{"formula": "AgAl3", "sg": "#123", "xc": "r2SCAN meta-GGA", "remark": "doubtful", "average Fermi velocity [10⁵ m/s]": 10.41}
{"formula": "HfVNiSi4", "sg": "Cmcm", "xc": "DFT (PBE)", "total magnetic moment per atom [Bohr magnetons per atom]": 0.1}
{"formula": "CaHf2O5", "sg": "#63", "xc": "SevenNet-l3i5 (machine-learned potential)", "remark": "without LO-TO splitting", "highest-frequency Γ mode without LO–TO splitting [cm⁻¹]": 706}
{"formula": "2H-InAs", "case": "ε_biax = +1% in the (11-20) plane, all other strains zero", "xc": "DFT (PBEsol)", "E(ε) − E(0) [meV/atom]": 2.177, "direction-averaged in-plane stress σip (positive for tension) [GPa]": 1.244}
{"formula": "WMoS2Se2", "sg": "P3m1", "case": "+0.75% biaxial strain in the (0001) plane", "xc": "PET-MAD-S 1.6+D3(BJ) (machine-learned potential)", "E(ε) − E(0) [meV/atom]": 1.599, "direction-averaged in-plane stress σip (positive for tension) [GPa]": 1.780}
{"formula": "TaMo3S6Se2", "sg": "#44", "case": "ε_[100] = +1%, uniaxial", "xc": "PBE+D3(BJ)", "distance from S to its farthest first-shell neighbor [Å]": 2.445, "average lateral strain [%]": -0.176}
{"formula": "Pb5C4Ge", "sg": "#44", "xc": "r2SCAN meta-GGA", "average volume per atom [Å3/atom]": 21}
{"formula": "VPtS2Se2", "sg": "#12", "xc": "PBE+D3(BJ)", "density [g/cc]": 6.895, "mean nearest-neighbour (NN) spacing [Å]": 2.430, "a-axis length [Å]": 12.16, "unit cell dimension b [Å]": 3.464, "lattice constant c [Å]": 6.153, "β (conventional cell) [deg]": 119.5}